DFT results

Calculations on Y5Pd4Si6 in Immm, orthorhombic with r²SCAN yield a volume-normalised absorption cross-section of a small spherical particle in water over 400–700 nm of 13 μm²/μm³ and a volume-normalised absorption cross-section of a small spherical particle in water over 700–1350 nm of 5.4 μm²/μm³. Calculations on ZrCu4 in I4/m, tetragonal with r²SCAN yield a volume-normalised absorption cross-section of a small spherical particle in water over 400–700 nm of 16 μm²/μm³ and a volume-normalised absorption cross-section of a small spherical particle in water over 700–1350 nm of 4.9 μm²/μm³. Calculations on Mn5SiC in Cmcm with r²SCAN yield a volume-normalised absorption cross-section of a small spherical particle in water over 400–700 nm of 13 μm²/μm³ and a volume-normalised absorption cross-section of a small spherical particle in water over 700–1350 nm of 4.5 μm²/μm³. Calculations on La2Rh4GaGe3 in P-4m2 with r²SCAN yield a volume-normalised absorption cross-section of a small spherical particle in water over 400–700 nm of 19 μm²/μm³ and a volume-normalised absorption cross-section of a small spherical particle in water over 700–1350 nm of 6.3 μm²/μm³.